First-principles data

Ti(NH)I3* → Ti(NH)I2* + I* on N/Ti-terminated TiN(100)
functional: r2SCAN+rVV10//rev-vdW-DF2
remark: the same calculation in rev-vdW-DF2 missed its lab check
activation energy from the adsorbed reactant: 0.47 eV

the gas-phase ligand exchange Ni(CH2CHCH2)Cp + Al(CH3)3 → Ni(CH2CHCH2)(CH3) + Al(CH3)2Cp
functional: transition-state theory with Eckart tunneling on ωB97M-V//ωB97X-D3(BJ)
remark: not checked against measurements; in ωB97M-V at 300 °C it's limited by the products' separation, so only an upper bound
common logarithm of the high-pressure limiting rate coefficient in cm³ molecule⁻¹ s⁻¹ at 100 °C: -27.0
common logarithm of the high-pressure limiting rate coefficient in cm³ molecule⁻¹ s⁻¹ at 200 °C: -23.0
common logarithm of the high-pressure limiting rate coefficient in cm³ molecule⁻¹ s⁻¹ at 300 °C: -20.4
common logarithm of the high-pressure limiting rate coefficient in cm³ molecule⁻¹ s⁻¹ at 400 °C: -19.1

gas-phase reaction TiCl3(NEt2) → TiCl3 + NEt2
functional: a collision-limit estimate on PBE0-D3(BJ)
remark: not checked against measurements
maximum possible log10 k∞ at 200 °C, k∞ in s⁻¹: -12.6
maximum possible log10 k∞ at 300 °C, k∞ in s⁻¹: -7.0
maximum possible log10 k∞ at 400 °C, k∞ in s⁻¹: -3.1

neutral Br atom interacting with a neutral In atom in vacuum, ΔE = E_pair − ΣE_atom, lowest electronic state identified
functional: scalar-relativistic PBE0
remark: not checked against measurements
interaction energy ΔE_int at 2.2 Å: -3.283 eV